First-principles data

formula, system, method, remark, result
NiAl(110) (clean surface), "surface Ni atom (bonded to 6 Al and 4 Ni, and to C of the adsorbate; 0.1 Å below the adsorbate-free surface's top heavy atom) beside intact adsorbed COS, surface coverage 1.08 nm⁻²", r²SCAN ΔSCF on r²SCAN+rVV10 geometries, "its lab check passed, but had no case like this; at best metastable, as a reacted form is lower", BE(Ni 2p3/2) relative to the Fermi edge with single-line experimental calibration 853.06 eV; ΔBE(Ni 2p3/2) vs. the substrate peak 0.19 eV; initial-state component of the Ni 2p3/2 binding energy shift with respect to the substrate line 0.27 eV; relaxation contribution to the Ni 2p3/2 chemical shift with respect to the substrate peak -0.08 eV
monoclinic hafnium oxide, "(Nb_Hf + V_O) complex, O site in a shell of 4 Hf, mean radius 2.20 Å, charge states -1 and -2 with net moments of 2 μB and 1 μB respectively", DFT-r2SCAN, such values missed their lab check, "lattice relaxation energy in charge state -1, starting from the relaxed structure of charge state -2 0.76 eV; Huang–Rhys factor S for relaxation in charge state -1 from the geometry of charge state -2 21; effective phonon frequency ħΩ for charge state -1 in the -1/-2 configuration coordinate diagram 27 meV; effective phonon frequency ħΩ for charge state -2 in the -1/-2 configuration coordinate diagram 26 meV"
amorphous In-Ga-Zn oxide (In:Ga:Zn = 2:1:1), "In atom (bonded to 6 O; 3.99 Å from the defect) at an O vacancy holding one H (charge +1; as H on metal; the missing O was bonded to 3 In and 1 Zn; nearest metals In at 1.9 Å, In at 2.5 Å, Zn at 2.6 Å, In at 2.7 Å and In at 3.3 Å)", HSE06 on r²SCAN geometries, "such values missed their lab check, which had only other elements; a learned potential made the glass; includes a lasting rearrangement of the glass", ¹¹⁵In NQCC (C_Q) -265 MHz
the reaction Rh(acac)3* → Rh(acac)2* + acac* on Rh(211), acac: acetylacetonate, r²SCAN+rVV10//rev-vdW-DF2, the same calculation in rev-vdW-DF2 missed its lab check; DFT didn't follow the whole path; the slab's lower magnetic state isn't used, "activation energy from the adsorbed reactant 0.88 eV; transition-state level on the energy profile, with the gas-phase reactant as zero -2.61 eV"
gas-phase ion-pair formation e⁻ + NEt3 → CH3CHN(CH2CH3)2⁺ + H⁻ + e⁻, parent molecule: triethylamine, B2GP-PLYP-D3(BJ)//ωB97X-D3(BJ), not checked against measurements, 0 K thermochemical threshold energy 8.03 eV
germanium ad-atom on a single freestanding sheet of 2H-phase WS2, -, DFT-HSE06, not checked against measurements, formation energy when neutral (from diamond-structure Ge) 2.96 eV
gas-phase dissociative electron attachment e⁻ + SnMe3(NH2) → SnMe2(NH2) + CH3⁻, -, CCSD(T)//ωB97X-D3(BJ), not checked against measurements, 0 K thermochemical threshold energy 2.85 eV
the reaction Si2Cl6* → 2 SiCl3* on Si-terminated IrSi(011) (axes b < a < c), -, RPBE//rev-vdW-DF2, not checked against measurements, energy of reaction with all species adsorbed separately -1.76 eV
normal spinel magnesium aluminate, Cr_Mg, DFT-HSE06, -, "nearest-neighbour Cr–O distance, charge state 0 1.98 Å; Cr off-site displacement, q = 0 0.01 Å; nearest-neighbour Cr–O distance, charge state -1 2.06 Å; Cr off-site displacement, q = -1 0.02 Å"
reaction Co(iPr-dad)2(g) + 3/2 SiH3Cl(g) → CoSi(s) + 2 CH3CH(CH3)NCCHNC(CH3)CH3(g) + 1/2 SiHCl3(g) + 4 H2(g), "iPr-dad: 1,4-diisopropyl-1,4-diazabutadiene", r²SCAN+rVV10//rev-vdW-DF2, "this method missed its lab check, putting depositions too far uphill", electronic energy of reaction 3.04 eV; Gibbs free energy of reaction at 200 °C and 1 bar partial pressure of each gas -0.38 eV; Gibbs free energy of reaction at 300 °C and 1 bar partial pressure of each gas -0.97 eV; Gibbs free energy of reaction at 400 °C and 1 bar partial pressure of each gas -1.57 eV
Si(111) terminated with one H per outermost Si atom, "etch step (*Si)3SiH + HBr(g) → (*Si)3SiBr + H2(g) (HBr replacing H), simulation cell with a 1.15 nm² cross-section parallel to the surface", RPBE//r²SCAN+rVV10, not checked against measurements, E_ads before reaction (negative = bound) 0.05 eV; reaction energy ΔE = E(separated products) − E(separated reactants) -0.69 eV; E(adsorbed products) − E(separated reactants) -0.69 eV; E_des of the gaseous product -0.01 eV
clean W(110), "reaction C5HF6O2* + H2O → Hhfac + OH* at a full inhibitor layer of hexafluoroacetylacetone (enol) (bound by Hhfac → C5HO2F6* + ½ H2; 2.0 per nm²), cell footprint 1.48 nm²", RPBE//r²SCAN+rVV10, r2SCAN+rVV10 missed its lab check on layers' densities and losses, "activation barrier from the adsorbed state 0.73 eV; ΔE_TS (vs. separated reactants) 0.31 eV; final-state energy with products adsorbed, relative to reactants at infinite separation 0.14 eV; net reaction energy with reactants and products at infinite separation 0.66 eV; by-product desorption energy 0.52 eV"
electron-attachment-induced cleavage of vapor-phase SbO2F into neutral SbO2 and the atomic fluorine anion, -, B2GP-PLYP-D3(BJ)//ωB97X-D3(BJ), not checked against measurements, 0 K thermochemical threshold energy 0.40 eV
InGaZnO4 in the amorphous phase, "H atom (of a hydroxyl; nearest O at 0.969 and 2.42 Å; its O has Zn at 2.06 Å (which has 4 O), Zn at 2.07 Å (4 O), In at 2.24 Å (6 O)) at interstitial H (charge -1; as a hydroxyl; nearest metals Zn at 2.6 Å, Zn at 2.7 Å, In at 2.7 Å, In at 2.9 Å and Zn at 3.4 Å)", LAK on r²SCAN geometries, "such values missed their lab check, which had only other elements; a learned potential made the glass; it may ionize in a larger cell; metals trap two of the electrons, and in HSE06 such forms are almost never as stable as charge +1", C_Q(²H) 0.294 MHz; EFG asymmetry parameter η 0.01
the gas-phase reaction BiMe2(SMe) → BiMe2 + SMe, -, a collision-limit estimate on ωB97M-V//PBE0-D3(BJ), not checked against measurements, upper-limit estimate of log10(k_∞ / s⁻¹) at T = 200 °C -5.9; upper-limit estimate of log10(k_∞ / s⁻¹) at T = 300 °C -1.7; upper-limit estimate of log10(k_∞ / s⁻¹) at T = 400 °C 1.3
gas-phase dissociation Ni(OMe) → Ni + OCH3, -, r²SCAN-D4//ωB97X-D3(BJ), not checked against measurements; an electronic state is unsure, dissociation energy at 0 K 2.77 eV